Compound, Space group, Method, Calculated band gap [eV], expt.
Bi2CrSbS6, P21/m, r2SCAN+rVV10, 1.1, -
Zn2In2S5, R3m, optB86b-vdW, 0.1, "band gap 2.7 eV (IIIa, 300 K, direct, E perpendicular to c, absorption)"
Zr2Ir3Pt3, P4mm, DFT (r2SCAN), 0.0, -
Cu3VO6, Cmc21, r2SCAN+U, 1.0, -